Relaxed structures from a DFT study of the etch step *Zn + *OH + HF(g) → *Zn-F + H2O(g) (HF turning OH into H2O) on hydroxylated wurtzite ZnO(10-10), with 3.0 terminal OH, 3.0 bridging OH and 3.0 H2O per nm²

They can include metastable forms, forms that only their symmetry keeps from distorting, and reference structures, such as a clean host or a free molecule. Many lattices were held, and may come from another functional. Learned potentials proposed many of the starting structures, and made any amorphous part.

A slab (1 F, 33 H, 80 O and 64 Zn atoms), relaxed in r2SCAN+rVV10 with the first 88 atoms held:
178
Lattice="12.9027 0 0 0 10.3924 0 0 0 27.5" pbc="T T F"
H 1.854 4.167 6.003
H 8.318 4.17 6.008
H 1.847 9.373 6
H 8.319 9.37 6.008
H 6.069 4.037 6.57
H 12.515 4.037 6.569
H 6.075 9.238 6.571
H 12.517 9.236 6.568
O 1.286 4.003 6.761
O 5.088 4.026 6.765
O 7.744 4.007 6.762
O 11.533 4.026 6.764
O 1.282 9.206 6.76
O 5.092 9.226 6.764
O 7.747 9.205 6.763
O 11.533 9.224 6.76
H 4.942 3.122 7.176
H 11.389 3.121 7.174
H 4.946 8.321 7.171
H 11.388 8.32 7.169
H 1.544 2.453 7.562
H 7.999 2.456 7.565
H 1.546 7.647 7.561
H 8.002 7.651 7.565
O 4.84 1.925 8.349
O 11.291 1.925 8.347
Zn 1.596 5.087 8.326
Zn 8.048 5.091 8.327
O 4.841 7.121 8.347
O 11.292 7.121 8.347
Zn 1.595 10.286 8.326
Zn 8.048 10.287 8.33
Zn 4.858 0.016 8.387
Zn 11.307 0.016 8.384
O 1.598 1.899 8.387
O 8.049 1.902 8.389
Zn 4.857 5.212 8.388
Zn 11.308 5.212 8.388
O 1.599 7.095 8.386
O 8.051 7.097 8.39
Zn 3.285 2.573 9.286
Zn 6.37 2.577 9.334
Zn 9.738 2.574 9.289
Zn 12.822 2.575 9.333
O 3.223 4.545 9.29
O 9.675 4.546 9.292
Zn 3.287 7.769 9.285
Zn 6.372 7.772 9.333
Zn 9.739 7.77 9.288
Zn 12.823 7.772 9.332
O 3.223 9.742 9.289
O 9.676 9.742 9.292
O 0.008 4.541 9.365
O 6.46 4.542 9.366
O 0.007 9.737 9.365
O 6.46 9.737 9.367
O 3.217 1.942 11.145
O 9.669 1.943 11.146
O 3.217 7.139 11.144
O 9.669 7.139 11.147
O 0 1.941 11.18
O 6.451 1.942 11.181
Zn 0.002 5.164 11.217
Zn 3.221 5.161 11.169
Zn 6.453 5.164 11.218
Zn 9.673 5.161 11.171
O 0 7.138 11.18
O 6.451 7.138 11.181
Zn 0.001 10.359 11.217
Zn 3.221 10.357 11.169
Zn 6.452 10.36 11.218
Zn 9.673 10.357 11.171
Zn 1.617 2.58 12.08
Zn 4.825 2.575 12.082
Zn 8.068 2.58 12.08
Zn 11.278 2.576 12.082
O 1.624 4.546 12.136
O 4.824 4.545 12.131
O 8.075 4.546 12.136
O 11.277 4.545 12.132
Zn 1.617 7.776 12.079
Zn 4.826 7.771 12.081
Zn 8.068 7.777 12.08
Zn 11.279 7.772 12.082
O 1.623 9.742 12.136
O 4.824 9.74 12.131
O 8.075 9.743 12.136
O 11.276 9.74 12.132
O 8.051 7.153 13.948
O 1.61 1.96 13.955
O 4.84 1.957 13.96
O 8.046 1.962 13.955
O 11.293 1.958 13.958
Zn 1.624 5.188 13.992
Zn 4.84 5.181 13.991
Zn 8.053 5.183 13.993
Zn 11.289 5.18 13.984
O 1.621 7.159 13.961
O 4.836 7.156 13.969
O 11.291 7.153 13.952
Zn 1.629 10.38 13.994
Zn 4.838 10.373 13.991
Zn 8.061 10.385 13.991
Zn 11.297 10.378 13.986
Zn 0.002 2.569 14.913
Zn 3.222 2.588 14.89
Zn 6.445 2.569 14.931
Zn 9.665 2.575 14.884
O 0.007 4.548 14.912
O 6.45 4.549 14.935
O 9.672 4.549 14.904
O 3.226 4.567 14.941
Zn 0.001 7.779 14.89
Zn 3.225 7.758 14.935
Zn 6.455 7.777 14.914
Zn 9.664 7.774 14.879
O 3.228 9.734 14.927
O 9.676 9.748 14.907
O 0.011 9.756 14.925
O 6.456 9.757 14.934
O 3.222 1.957 16.738
O 9.666 1.952 16.734
O 9.67 7.142 16.723
O 6.458 1.961 16.812
O 12.901 1.958 16.794
Zn 3.31 5.179 16.804
Zn 6.392 5.179 16.796
Zn 9.754 5.177 16.751
Zn 12.828 5.177 16.761
O 12.889 7.148 16.755
O 3.216 7.152 16.82
O 6.475 7.152 16.778
Zn 3.314 10.381 16.772
Zn 6.406 10.378 16.8
Zn 9.757 10.377 16.756
Zn 12.839 10.377 16.789
Zn 4.825 2.623 17.73
Zn 11.27 2.617 17.716
O 1.607 4.499 17.705
O 8.08 4.51 17.71
O 11.293 4.531 17.74
Zn 4.866 7.827 17.737
Zn 11.268 7.818 17.683
O 1.624 9.708 17.704
O 4.851 9.734 17.75
O 8.084 9.692 17.709
O 11.293 9.726 17.743
Zn 1.624 2.484 17.769
Zn 8.084 2.506 17.788
O 4.849 4.535 17.772
Zn 1.586 7.709 17.758
Zn 8.085 7.679 17.785
H 1.559 5.016 18.544
H 8.152 5.083 18.527
H 1.67 10.266 18.532
H 8.139 10.251 18.533
H 4.747 0.522 18.928
H 11.198 0.52 18.916
H 11.22 5.698 18.868
H 4.947 5.725 18.954
O 1.931 1.397 19.331
O 4.594 1.427 19.34
O 8.401 1.4 19.338
O 11.052 1.424 19.332
O 5.053 6.646 19.34
O 8.456 6.591 19.334
O 11.116 6.606 19.309
O 1.371 6.652 19.393
H 3.611 1.432 19.534
H 10.068 1.433 19.528
H 10.141 6.632 19.546
H 0.486 6.726 19.775
H 4.34 6.782 20.028
H 1.361 1.557 20.09
H 7.838 1.555 20.102
H 7.838 6.712 20.062
H 2.279 6.892 20.281
F 3.113 7.091 20.916

A slab (1 F, 33 H, 80 O and 64 Zn atoms), relaxed in r2SCAN+rVV10 with the first 88 atoms held:
178
Lattice="12.9027 0 0 0 10.3924 0 0 0 27.5" pbc="T T F"
H 1.854 4.167 6.003
H 8.318 4.17 6.008
H 1.847 9.373 6
H 8.319 9.37 6.008
H 6.069 4.037 6.57
H 12.515 4.037 6.569
H 6.075 9.238 6.571
H 12.517 9.236 6.568
O 1.286 4.003 6.761
O 5.088 4.026 6.765
O 7.744 4.007 6.762
O 11.533 4.026 6.764
O 1.282 9.206 6.76
O 5.092 9.226 6.764
O 7.747 9.205 6.763
O 11.533 9.224 6.76
H 4.942 3.122 7.176
H 11.389 3.121 7.174
H 4.946 8.321 7.171
H 11.388 8.32 7.169
H 1.544 2.453 7.562
H 7.999 2.456 7.565
H 1.546 7.647 7.561
H 8.002 7.651 7.565
O 4.84 1.925 8.349
O 11.291 1.925 8.347
Zn 1.596 5.087 8.326
Zn 8.048 5.091 8.327
O 4.841 7.121 8.347
O 11.292 7.121 8.347
Zn 1.595 10.286 8.326
Zn 8.048 10.287 8.33
Zn 4.858 0.016 8.387
Zn 11.307 0.016 8.384
O 1.598 1.899 8.387
O 8.049 1.902 8.389
Zn 4.857 5.212 8.388
Zn 11.308 5.212 8.388
O 1.599 7.095 8.386
O 8.051 7.097 8.39
Zn 3.285 2.573 9.286
Zn 6.37 2.577 9.334
Zn 9.738 2.574 9.289
Zn 12.822 2.575 9.333
O 3.223 4.545 9.29
O 9.675 4.546 9.292
Zn 3.287 7.769 9.285
Zn 6.372 7.772 9.333
Zn 9.739 7.77 9.288
Zn 12.823 7.772 9.332
O 3.223 9.742 9.289
O 9.676 9.742 9.292
O 0.008 4.541 9.365
O 6.46 4.542 9.366
O 0.007 9.737 9.365
O 6.46 9.737 9.367
O 3.217 1.942 11.145
O 9.669 1.943 11.146
O 3.217 7.139 11.144
O 9.669 7.139 11.147
O 0 1.941 11.18
O 6.451 1.942 11.181
Zn 0.002 5.164 11.217
Zn 3.221 5.161 11.169
Zn 6.453 5.164 11.218
Zn 9.673 5.161 11.171
O 0 7.138 11.18
O 6.451 7.138 11.181
Zn 0.001 10.359 11.217
Zn 3.221 10.357 11.169
Zn 6.452 10.36 11.218
Zn 9.673 10.357 11.171
Zn 1.617 2.58 12.08
Zn 4.825 2.575 12.082
Zn 8.068 2.58 12.08
Zn 11.278 2.576 12.082
O 1.624 4.546 12.136
O 4.824 4.545 12.131
O 8.075 4.546 12.136
O 11.277 4.545 12.132
Zn 1.617 7.776 12.079
Zn 4.826 7.771 12.081
Zn 8.068 7.777 12.08
Zn 11.279 7.772 12.082
O 1.623 9.742 12.136
O 4.824 9.74 12.131
O 8.075 9.743 12.136
O 11.276 9.74 12.132
O 1.603 1.96 13.955
O 4.845 1.959 13.957
O 8.046 1.961 13.955
O 11.293 1.954 13.956
Zn 1.623 5.186 13.994
Zn 4.833 5.176 13.995
Zn 8.047 5.185 13.992
Zn 11.291 5.183 13.984
O 1.611 7.157 13.96
O 4.858 7.15 13.957
O 8.068 7.156 13.953
O 11.313 7.157 13.968
Zn 1.618 10.379 13.996
Zn 4.851 10.377 13.988
Zn 8.069 10.384 13.992
Zn 11.305 10.372 13.989
Zn 3.222 2.591 14.879
Zn 6.447 2.574 14.93
Zn 9.666 2.571 14.884
Zn 12.9 2.577 14.914
O 9.669 4.547 14.895
O 0.004 4.558 14.921
O 3.221 4.565 14.945
O 6.448 4.553 14.941
Zn 0.016 7.762 14.943
Zn 3.237 7.762 14.887
Zn 6.467 7.775 14.916
Zn 9.683 7.775 14.888
O 0.01 9.74 14.935
O 3.232 9.736 14.903
O 9.682 9.749 14.911
O 6.464 9.754 14.934
O 9.662 1.947 16.733
O 3.24 1.959 16.72
Zn 9.732 5.178 16.735
O 3.242 7.14 16.746
O 9.692 7.146 16.738
Zn 3.329 10.391 16.744
O 6.455 1.97 16.811
O 12.882 1.953 16.786
Zn 3.275 5.172 16.822
Zn 6.371 5.175 16.805
Zn 12.844 5.169 16.781
O 0.047 7.148 16.849
O 6.484 7.147 16.787
Zn 6.409 10.388 16.797
Zn 9.762 10.371 16.763
Zn 12.82 10.376 16.794
Zn 1.628 2.455 17.738
Zn 4.822 2.629 17.737
Zn 11.265 2.614 17.717
O 1.593 4.462 17.698
O 8.071 4.509 17.706
O 11.275 4.529 17.72
Zn 1.672 7.77 17.737
Zn 4.862 7.832 17.691
Zn 11.288 7.804 17.744
O 4.854 9.737 17.734
O 8.084 9.698 17.712
O 1.629 9.767 17.667
Zn 8.082 2.503 17.785
O 4.832 4.544 17.787
Zn 8.096 7.69 17.779
O 11.287 9.712 17.76
H 8.131 5.077 18.527
H 1.684 10.287 18.517
H 8.136 10.258 18.536
H 1.391 4.75 18.642
H 11.142 5.639 18.801
H 4.742 0.528 18.93
H 11.192 0.526 18.938
H 4.761 5.751 18.947
O 1.957 1.423 19.329
O 4.591 1.431 19.341
O 8.39 1.405 19.341
O 11.037 1.435 19.337
O 11.061 6.526 19.311
O 8.408 6.592 19.336
O 4.738 6.675 19.346
H 3.6 1.443 19.524
H 10.051 1.439 19.53
H 10.085 6.574 19.539
F 2.2 7.364 19.536
H 3.805 6.841 19.626
H 1.423 1.639 20.099
H 7.82 1.561 20.101
O 0.838 5.25 20.09
H 12.808 5.505 20.128
H 1.326 6.108 20.093
H 7.822 6.743 20.085

A slab (1 F, 33 H, 80 O and 64 Zn atoms), relaxed in r2SCAN+rVV10 with the first 88 atoms held:
178
Lattice="12.9027 0 0 0 10.3924 0 0 0 27.5" pbc="T T F"
H 1.854 4.167 6.003
H 8.318 4.17 6.008
H 1.847 9.373 6
H 8.319 9.37 6.008
H 6.069 4.037 6.57
H 12.515 4.037 6.569
H 6.075 9.238 6.571
H 12.517 9.236 6.568
O 1.286 4.003 6.761
O 5.088 4.026 6.765
O 7.744 4.007 6.762
O 11.533 4.026 6.764
O 1.282 9.206 6.76
O 5.092 9.226 6.764
O 7.747 9.205 6.763
O 11.533 9.224 6.76
H 4.942 3.122 7.176
H 11.389 3.121 7.174
H 4.946 8.321 7.171
H 11.388 8.32 7.169
H 1.544 2.453 7.562
H 7.999 2.456 7.565
H 1.546 7.647 7.561
H 8.002 7.651 7.565
O 4.84 1.925 8.349
O 11.291 1.925 8.347
Zn 1.596 5.087 8.326
Zn 8.048 5.091 8.327
O 4.841 7.121 8.347
O 11.292 7.121 8.347
Zn 1.595 10.286 8.326
Zn 8.048 10.287 8.33
Zn 4.858 0.016 8.387
Zn 11.307 0.016 8.384
O 1.598 1.899 8.387
O 8.049 1.902 8.389
Zn 4.857 5.212 8.388
Zn 11.308 5.212 8.388
O 1.599 7.095 8.386
O 8.051 7.097 8.39
Zn 3.285 2.573 9.286
Zn 6.37 2.577 9.334
Zn 9.738 2.574 9.289
Zn 12.822 2.575 9.333
O 3.223 4.545 9.29
O 9.675 4.546 9.292
Zn 3.287 7.769 9.285
Zn 6.372 7.772 9.333
Zn 9.739 7.77 9.288
Zn 12.823 7.772 9.332
O 3.223 9.742 9.289
O 9.676 9.742 9.292
O 0.008 4.541 9.365
O 6.46 4.542 9.366
O 0.007 9.737 9.365
O 6.46 9.737 9.367
O 3.217 1.942 11.145
O 9.669 1.943 11.146
O 3.217 7.139 11.144
O 9.669 7.139 11.147
O 0 1.941 11.18
O 6.451 1.942 11.181
Zn 0.002 5.164 11.217
Zn 3.221 5.161 11.169
Zn 6.453 5.164 11.218
Zn 9.673 5.161 11.171
O 0 7.138 11.18
O 6.451 7.138 11.181
Zn 0.001 10.359 11.217
Zn 3.221 10.357 11.169
Zn 6.452 10.36 11.218
Zn 9.673 10.357 11.171
Zn 1.617 2.58 12.08
Zn 4.825 2.575 12.082
Zn 8.068 2.58 12.08
Zn 11.278 2.576 12.082
O 1.624 4.546 12.136
O 4.824 4.545 12.131
O 8.075 4.546 12.136
O 11.277 4.545 12.132
Zn 1.617 7.776 12.079
Zn 4.826 7.771 12.081
Zn 8.068 7.777 12.08
Zn 11.279 7.772 12.082
O 1.623 9.742 12.136
O 4.824 9.74 12.131
O 8.075 9.743 12.136
O 11.276 9.74 12.132
O 8.061 7.153 13.948
O 1.62 1.96 13.956
O 4.851 1.957 13.961
O 8.058 1.962 13.955
O 11.306 1.958 13.959
Zn 1.634 5.187 13.993
Zn 4.854 5.18 13.992
Zn 8.068 5.183 13.993
Zn 11.305 5.179 13.985
O 1.631 7.159 13.962
O 4.845 7.156 13.969
O 11.301 7.151 13.951
Zn 1.637 10.38 13.994
Zn 4.851 10.373 13.991
Zn 8.074 10.385 13.991
Zn 11.308 10.378 13.987
Zn 0.015 2.567 14.921
Zn 3.233 2.587 14.893
Zn 6.459 2.57 14.931
Zn 9.678 2.574 14.885
O 0.019 4.546 14.915
O 6.464 4.549 14.935
O 9.685 4.548 14.904
O 3.237 4.566 14.94
Zn 0.011 7.778 14.891
Zn 3.237 7.761 14.935
Zn 6.466 7.775 14.915
Zn 9.676 7.773 14.878
O 3.238 9.737 14.928
O 9.687 9.747 14.907
O 0.021 9.756 14.928
O 6.467 9.755 14.933
O 3.226 1.957 16.741
O 9.671 1.951 16.735
O 9.673 7.14 16.723
O 0.005 1.958 16.801
O 6.462 1.959 16.811
Zn 3.317 5.178 16.803
Zn 6.406 5.178 16.797
Zn 9.759 5.175 16.751
Zn 12.836 5.175 16.765
O 12.893 7.146 16.755
O 3.221 7.152 16.819
O 6.478 7.151 16.779
Zn 3.319 10.381 16.775
Zn 6.409 10.377 16.799
Zn 9.762 10.376 16.756
Zn 12.849 10.376 16.793
Zn 4.831 2.621 17.733
Zn 11.274 2.616 17.719
O 1.615 4.499 17.708
O 8.089 4.506 17.711
O 11.298 4.53 17.742
Zn 4.868 7.825 17.739
Zn 11.272 7.817 17.681
O 1.631 9.706 17.71
O 8.089 9.691 17.708
O 11.299 9.725 17.742
Zn 1.631 2.485 17.78
Zn 8.087 2.503 17.789
O 4.859 4.534 17.769
Zn 1.59 7.706 17.757
Zn 8.089 7.68 17.785
O 4.856 9.733 17.751
H 1.563 5.023 18.544
H 8.16 5.082 18.528
H 1.677 10.263 18.538
H 8.141 10.252 18.531
H 4.753 0.521 18.93
H 11.198 0.518 18.917
H 4.952 5.72 18.947
H 11.221 5.697 18.867
O 1.938 1.395 19.339
O 4.601 1.425 19.344
O 8.399 1.394 19.337
O 11.051 1.422 19.333
O 5.053 6.639 19.339
O 8.454 6.585 19.331
O 11.117 6.604 19.308
O 1.372 6.645 19.388
H 3.618 1.429 19.541
H 10.067 1.429 19.53
H 10.143 6.63 19.546
H 0.487 6.721 19.77
H 4.343 6.763 20.03
H 7.832 1.546 20.099
H 1.369 1.555 20.098
H 7.834 6.703 20.058
H 2.282 6.862 20.288
F 3.11 7.038 20.93
